DFT results

DFT-r2SCAN gives KTaO<sub>3</sub> (space group Pm-3m, cubic) (Pm-3m perovskite, shear plane (110), shear direction [1-10], all other stresses zero) (remark: on a k-mesh that may miss the band edges; past the first instability in r2SCAN) a calculated energy gap E<sub>g</sub> at a shearing strain of 21% of 1.98 eV, a calculated energy gap E<sub>g</sub> at a shearing strain of 24.5% of 1.80 eV, a calculated energy gap E<sub>g</sub> at a shearing strain of 28% of 1.59 eV, a calculated energy gap E<sub>g</sub> at a shearing strain of 31.5% of 1.32 eV, a calculated energy gap E<sub>g</sub> at a shearing strain of 35% of 1.08 eV and a calculated energy gap E<sub>g</sub> at a shearing strain of 38.5% of 0.81 eV.

DFT-r2SCAN predicts that (001) cleavage of BaTiO<sub>3</sub> (space group P4mm, tetragonal) (tetragonal perovskite, cleaved between planes 1.97 Å apart, O-terminated on one face and Ba-terminated on the other) (remark: in r2SCAN the structure is unstable, or nearly so, even before it's strained; may depend on the slab's thickness; on a k-mesh that may miss the band edges) has a calculated electronic band gap (cleaved without relaxation, surfaces far apart) of 0.00 eV.

DFT-r2SCAN predicts that (0001) cleavage of GeTe (space group R3m, rhombohedral) (polar rhombohedral structure, cut between atomic planes 2.24 Å apart, with Ge outermost on one side and Te on the other) (remark: on a k-mesh that may miss the band edges) has a calculated band gap at a rigid opening of 1.05 Å of 0.48 eV, a calculated band gap at a rigid opening of 1.4 Å of 0.35 eV, a calculated band gap at a rigid opening of 1.9 Å of 0.22 eV, a calculated band gap at a rigid opening of 2.6 Å of 0.07 eV and a calculated band gap at a rigid opening of 3.6 Å of 0.00 eV.

DFT-r2SCAN predicts that CaO (space group Fm-3m) (in tension along [110], other stresses relaxed) (remark: on a k-mesh that may miss the band edges; past the first instability in r2SCAN) has a calculated band-gap energy at 32.5% tensile elongation of 2.62 eV, a calculated band-gap energy at 35% tensile elongation of 2.45 eV and a calculated band-gap energy at 37.5% tensile elongation of 2.30 eV.

DFT-r2SCAN predicts that (10-14) cleavage of Al<sub>2</sub>O<sub>3</sub> (space group R-3c, rhombohedral) (corundum-type structure, a cut that shares one atomic plane's atoms between the two sides, with O outermost on both sides) (remark: this cut was chosen for its relaxed work, and a flat one may break fewer bonds; on a k-mesh that may miss the band edges) has a calculated band gap at a rigid opening of 0.15 Å of 6.97 eV, a calculated band gap at a rigid opening of 0.3 Å of 6.47 eV, a calculated band gap at a rigid opening of 0.45 Å of 5.89 eV, a calculated band gap at a rigid opening of 0.49 Å of 5.73 eV, a calculated band gap at a rigid opening of 0.6 Å of 5.27 eV and a calculated band gap at a rigid opening of 0.8 Å of 4.40 eV.

HSE06 on r2SCAN geometries gives BP (space group F-43m, cubic) (sheared along [-1-12] on (111), cell otherwise free to relax) (remark: on a coarse k-mesh that may miss the band edges) a band gap at the r2SCAN maximum stress of 0.00 eV.

DFT-r2SCAN gives (10-10) cleavage with Se replacing N atoms at the fracture plane in AlN (space group P6<sub>3</sub>mc, hexagonal) (wurtzite phase, Se areal density 1.62 nm⁻², i.e. 1 per 4 in-plane primitive cells, no net charge, cleavage between atomic layers separated by 1.79 Å, mixed Al/N termination on each side) (remark: on a k-mesh that may miss the band edges) a calculated band gap at a rigid opening of 0.25 Å of 0.61 eV, a calculated band gap at a rigid opening of 0.45 Å of 0.41 eV, a calculated band gap at a rigid opening of 0.65 Å of 0.20 eV, a calculated band gap at a rigid opening of 0.9 Å of 0.00 eV, a calculated band gap at a rigid opening of 1.4 Å of 0.00 eV and a calculated band gap at a rigid opening of 2.2 Å of 0.00 eV.

DFT-r2SCAN predicts that cleavage on the (10-10) plane of InN (space group P63mc) (wurtzite structure, cut between atomic planes 2.05 Å apart, with In and N outermost on both sides) (remark: on a k-mesh that may miss the band edges) has a calculated electronic band gap (cleaved without relaxation, surfaces far apart) of 0.00 eV.

DFT-r2SCAN gives (10-10) cleavage of BN (space group P6<sub>3</sub>mc, hexagonal) (wurtzite, cleaved across the 1.47 Å interlayer spacing, mixed B/N termination on both faces) (remark: on a k-mesh that may miss the band edges) a calculated band gap at a rigid opening of 1.05 Å of 3.08 eV, a calculated band gap at a rigid opening of 1.4 Å of 2.84 eV, a calculated band gap at a rigid opening of 1.9 Å of 2.60 eV, a calculated band gap at a rigid opening of 2.6 Å of 2.35 eV and a calculated band gap at a rigid opening of 3.6 Å of 2.28 eV.